First-principles data

ligand-exchange pathway from MoOF4 + Zn(C2H5)2 to MoO(C2H5)F3 + Zn(C2H5)F in the gas phase; ωB97X-D3(BJ); Mo–F bond distance (reacting bond, first reactant) 1.84 Å; MBO(Mo–F) for the reacting bond in the first reactant 0.90; Hirshfeld charge of Mo in the first reactant 1.13 e; d(Zn–C) of the reacting bond in the second reactant 1.96 Å; Mayer bond order of the reacting Zn-C bond in the second reactant 0.97; Hirshfeld charge on Zn in the second reactant 0.48 e
transition state for the gas-phase silylation reaction MoO2F2 + Si2Cl6 → MoO2(SiCl3)F + SiCl3F, singlet PES; ωB97X-D3(BJ); length of the breaking Mo–F bond 2.28 Å; Mayer bond order of the breaking Mo–F bond 0.21; Si···Si distance (breaking bond) 2.69 Å; Mayer bond order of the breaking Si-Si bond 0.46; r(Mo–Si) for the bond being formed 2.90 Å; BO_Mayer(Mo–Si) of the forming bond 0.42